Calculated properties

Q: What does mBEEF give for MgAgAs-type ErNiSb?
A: The net magnetization is 0.98 μB/atom.

Task: estimate the HSE06@PBE result for the (001) surface of alpha-cesium perrhenate in I41/amd, No. 141 (14.7 Å film).
Answer: computed lowest direct bandgap 5.873 eV

Task: estimate the r2SCAN+D3(BJ)-ATM result for O(N) (site 2 of 2) in monoclinic Sc5MoN6 in C2/m, No. 12 (1 in 18) (remark: doubtful: it includes the strain energy of another functional's geometry).
Answer: substitutional energy -2.56 eV

Task: estimate the HSE06 result for the (010) surface of In4GaAs4Sb in Cm (6.5 Å film).
Answer: ionization energy 5.23 eV